Simulation summary

At the r2SCAN level, the (100) surface of Li2CaSiO4 (space group I-42m) (7.6 Å film) shows an electron affinity (EA) of 3.02 eV.

At the optB88-vdW level, ordered Sc0.8In0.2N (space group R-3m, No. 166) shows a computed maximum bandgap in the neighbourhood of the Fermi energy of 0.473 eV and a computed ε(lowest unoccupied) − ε(highest occupied) of 0.473 eV.

According to PET-OMat-S (machine-learned potential), ordered Zr0.5Ti0.5Li (space group Imma, No. 74) has a Voigt–Reuss–Hill shear modulus of 16.10 GPa, an isotropic Young's modulus in the Voigt–Reuss–Hill (VRH) scheme of 40.89 GPa, a maximum phonon frequency at Γ (simulation cell) of 350.4 cm^-1, a ZrLi–TiLi mixing energy (P4/nmm endmembers as reference) of 11.93 meV per atom, a Poisson's ratio (Voigt–Reuss–Hill average) of 0.270 and an isotropic aggregate V_P of 4.040 km s⁻¹.

According to PBE, the (10-10) surface plane of InAlSe3 (indium aluminum selenide) (space group R32, No. 155) (5.9 Å thick layer) has an ionization potential of 5.60 eV.